Computed values

When the ytterbium cobalt oxide YbCo4O8 (C2/m, monoclinic) is calculated with r2SCAN+U, the electron effective mass at 21° from [101] is 24 m₀.
When the cesium yttrium fluoride Cs3YF7 (Cm, monoclinic) is calculated with DFT-r2SCAN, the electron effective mass at 20° from the a axis is 5.6 m₀, the electron m* (∥ b) is 6.1 m₀ and the me* (20° from c*) is 13 m₀.
When Rb2(O2)Br2 (P-3m1) is calculated with r2SCAN+rVV10, the electron effective mass in the ab plane is 23 m₀.
When RbLaIn2Cl6 (R3) is calculated with r2SCAN+rVV10, the electron effective mass in the ab plane is 13 m₀ and the me*[001] is 20 m₀.
When MnAlF5 (Cmcm) is calculated with r2SCAN+U, the effective mass of electrons along the crystallographic a axis is 0.61 m₀, the me*[001] is 0.67 m₀ and the electron m* (∥ b) is 0.69 m₀.
When the potassium cobalt zirconium sulfide KCoZrS3 (P21/m, monoclinic) is calculated with DFT-r2SCAN, the electron m* (∥ b) is 0.37 m₀, the effective mass of conduction electrons along a direction inclined 14° to the reciprocal lattice vector a* is 0.95 m₀ and the effective mass of electrons at an angle of 14° to the crystallographic c axis is 2.8 m₀.
We ran DFT-r2SCAN on the rubidium sodium gold oxide RbNa2AuO2 (Pnnm, orthorhombic) and found that its me*[001] is 0.43 m₀, its effective mass of electrons along the crystallographic a axis is 0.91 m₀ and its electron m* (∥ b) is 3.4 m₀.
When Au2Sb3Xe2F19 (P-1, triclinic) is calculated with r2SCAN+rVV10, the electron effective mass at 4° from [101] is 7.9 m₀ and the electron effective mass at 22° from [011] is 47 m₀.